Simulation summary

## Mg4Cu (I4/m)
OFR2 results
theoretical density: 2.81 g/cm3

## parkerite-type Rh3Bi2S2
r2SCAN+rVV10 results
theoretical density: 9.58 g/cm3
cohesive energy per atom: 4.53 eV/atom
electronic DOS g(EF): 0.42 per eV per atom

## NaBe7Sn8As16 (I-4)
r2SCAN results
theoretical density: 5.04 g/cm3
decomposition energy ΔEd (compound minus competing phases): 62 meV/atom
cohesive energy per atom: 3.32 eV/atom
electronic DOS g(EF): 0.15 per eV per atom

## PdBi (P63/mmc)
r2SCAN results
theoretical density: 11.55 g/cm3
decomposition energy ΔEd (compound minus competing phases): -47 meV/atom
cohesive energy per atom: 3.48 eV/atom
electronic DOS g(EF): 0.42 per eV per atom
observed: density = 11.88 g/cm³ (sobolevskite, X-ray density)

## monoclinic Cu2SnS3
r2SCAN+rVV10 results
theoretical density: 4.80 g/cm3
decomposition energy ΔEd (compound minus competing phases): 21 meV/atom
cohesive energy per atom: 3.92 eV/atom
electronic DOS g(EF): 0.01 per eV per atom
observed: density = 4.708 g/cm³ (monoclinic, X-ray density)

## VCoAl (Cmcm)
r2SCAN results
theoretical density: 6.28 g/cm3
decomposition energy ΔEd (compound minus competing phases): 49 meV/atom
cohesive energy per atom: 4.69 eV/atom
electronic DOS g(EF): 0.44 per eV per atom

## BeTe (P4/nmm)
r2SCAN+rVV10 results
theoretical density: 4.76 g/cm3
decomposition energy ΔEd (compound minus competing phases): 137 meV/atom
cohesive energy per atom: 3.52 eV/atom
observed: BeTe (F-43m): cohesive energy = 661 kJ/mol (heats of formation); BeTe (zincblende, F-43m): density = 5.09 g/cm³ (calculated density)

## Mg7Au2In (I4/mmm)
r2SCAN results
theoretical density: 5.19 g/cm3
decomposition energy ΔEd (compound minus competing phases): 26 meV/atom
cohesive energy per atom: 2.47 eV/atom
electronic DOS g(EF): 0.33 per eV per atom

## SrMg5In2 (Immm)
r2SCAN+rVV10 results
theoretical density: 3.45 g/cm3
decomposition energy ΔEd (compound minus competing phases): 19 meV/atom
cohesive energy per atom: 2.26 eV/atom
electronic DOS g(EF): 0.35 per eV per atom

## ordered Y2Te2.5S0.5 (C2/m)
r2SCAN+rVV10 results
theoretical density: 5.25 g/cm3
decomposition energy ΔEd (compound minus competing phases): 123 meV/atom
cohesive energy per atom: 4.98 eV/atom
electronic DOS g(EF): 0.09 per eV per atom

## Zr5Pb3B (P63/mcm)
r2SCAN results
theoretical density: 9.44 g/cm3
decomposition energy ΔEd (compound minus competing phases): -51 meV/atom
cohesive energy per atom: 5.33 eV/atom
electronic DOS g(EF): 0.46 per eV per atom

## LaCo3Si2 (Imma)
r2SCAN results
theoretical density: 7.30 g/cm3
decomposition energy ΔEd (compound minus competing phases): 37 meV/atom
cohesive energy per atom: 5.08 eV/atom
electronic DOS g(EF): 0.24 per eV per atom

## NbGe2 (P6222), treated as non-magnetic
r2SCAN results
theoretical density: 8.15 g/cm3
cohesive energy per atom: 5.06 eV/atom
electronic DOS g(EF): 0.471 per eV per atom
observed: NbGe2 (CrSi2 type, P6222): density = 8.2 g/cm³ (x-ray density)

## ZrS3 (P21/m)
r2SCAN+D4 results
theoretical density: 3.68 g/cm3
decomposition energy ΔEd (compound minus competing phases): -87 meV/atom
observed: density = 3.66 g/cm³ (monoclinic, 298 K)

## Ca3AlN3 (P63/m)
r2SCAN results
theoretical density: 2.81 g/cm3
decomposition energy ΔEd (compound minus competing phases): 70 meV/atom
cohesive energy per atom: 4.60 eV/atom
observed: Ca3AlN3 (monoclinic, P21/c): density = 2.993 g/cm³ (single crystal, calculated from X-ray cell)

## ScZrNi2Sn2 (R3m)
r2SCAN results
theoretical density: 7.09 g/cm3
decomposition energy ΔEd (compound minus competing phases): 9 meV/atom
cohesive energy per atom: 4.95 eV/atom
electronic DOS g(EF): 0.59 per eV per atom